Formula  Symmetry  System  Theory  Remark  Result
InGa2AlSe4  P3m1  Hg substituting for Al (next to 1 In and 3 Se), 1 in 6  r2SCAN+D3(BJ)  -  cell parameter a 3.837 angstrom; c-axis length 32.36 angstrom; mean dopant–neighbour distance over the 4 closest atoms 2.711 angstrom; ΔV/V (per-atom volumes) -0.129 %
L12 Ni₃Sn  #221  lutetium on the tin site, 1 in 8  r2SCAN+rVV10+SOC  -  near-Fermi-level density of states (DOS, window half-width ≈ 0.4 eV) 0.797 states/eV per atom
Rh₈Al  #139  (110) surface, 11.3 Å film  r²SCAN  -  surface energy σ 2.37 J/m²
NbRh  #123  hafnium on the niobium site, 1 in 16  PBEsol  doubtful  substitutional energy -0.61 eV
CrCo₃  #123  iridium on the cobalt site (next to 8 Co and 4 Cr), 1 in 24  PBEsol  -  substitutional energy -0.22 eV
Rb₄PtAs₂  #166  phosphorus on the arsenic site, 1 in 8  PET-OMat-S (machine-learned potential)  -  substitutional energy 0.05 eV
Hf2TiSe3Te3  P3m1  neutral Te vacancy (site 1 of 3), 36-atom cell  r2SCAN+D3(BJ)  -  mean outward displacement of first-shell atoms from the defect site -0.023 angstrom; largest displacement magnitude among host-lattice atoms 0.046 angstrom
Sc₃Rh₂PdGa₃  #189  (101̄0) surface, 12.4 Å film  HSE06  -  electron work function 3.79 eV
Zr₂Ta₂WC₅  #12  (100) surface, 13.8 Å film  HSE06  -  near-Fermi-level density of states (DOS, window half-width ≈ 0.2 eV) 0.214 states/eV per atom
CuZnCr₄S₈  #119  -  PBEsol+DMFT  -  largest persistent d-electron local moment in the paramagnet 3.040 μ_B; largest instantaneous d-electron local moment 3.280 μ_B
SrBi2Al2O7  R32  Si substituting for Bi, 1 in 8  HSE06  -  substitutional energy -2.72 eV
α-Zn₃V₂O₈  -  titanium on the vanadium site, 1 in 4  r²SCAN  doubtful: the moment doesn't fit the electron count, so bands are partly filled on this k-mesh  net magnetic moment of the simulation cell (spin only) 0.891 μ_B; maximum spin magnetic moment on a single atom 0.114 μ_B
Zr3Pt4As4  I-42m  -  HSE06  -  theoretical Eg 1.04 eV
VSnSe₄  -  sulfur on the selenium site (next to 2 Sn and 1 V) in a sheet, 4.17% S  r²SCAN  doubtful: the cells may differ in a second way, such as a distortion that only some of them made, so their differences needn't come from the stated change  electron work function 5.92 eV
CsCl-type TiRu  -  scandium on the ruthenium site, 12.5% Sc  r²SCAN  -  cell parameter a 3.099 angstrom; mean dopant–neighbour distance over the 8 closest atoms 2.737 angstrom; ΔV/V (per-atom volumes) 3.236 %
Ga₂Al₂AsSb₃  #5  -  r²SCAN  -  cell parameter a 13.48 angstrom; unit-cell edge length b 6.036 angstrom; c-axis length 6.036 angstrom
Sr2Pb  Pnma  (110) surface, 9.1 Å film  HISS  doubtful: it includes the strain energy of another functional's geometry  surface energy σ 0.60 J/m²
W4Te3S5  Cm  -  r2SCAN+rVV10  -  mean S–neighbor distance (3 nearest neighbors) 2.411 angstrom; mean Te–neighbor distance (3 nearest neighbors) 2.721 angstrom
CrIr  #123  (101) surface, 4.3 Å film  r²SCAN  doubtful: the cells may be in different spin or electronic states, so their differences needn't come from the stated change  electron work function 5.04 eV
johachidolite (CaAlB₃O₇)  -  neutral missing boron atom (site 1 of 2), 48-atom cell  HSE06  -  mean outward displacement of first-shell atoms from the defect site 0.134 angstrom; largest displacement magnitude among host-lattice atoms 0.154 angstrom
YNiF5  C2/c  (110) surface, 10.1 Å film  PBEsol  not the ground state  maximum spin magnetic moment on a single atom 1.671 μ_B
B2 ScAg  -  (110) surface, 12.0 Å film  r²SCAN  -  near-Fermi-level density of states (DOS, window half-width ≈ 0.2 eV) 0.826 states/eV per atom
In₂S₅  #12  -  HSE06+D3  -  density 3.720 g cm⁻³; mean distance to the closest neighbouring atom 2.424 angstrom; cell parameter a 12.53 angstrom; unit-cell edge length b 3.690 angstrom; c-axis length 9.172 angstrom; β angle of the conventional unit cell 124.8 deg
Mg₂SeI₂  #164  nanosheet, 1 layer  HISS+SOC  -  theoretical Eg 3.60 eV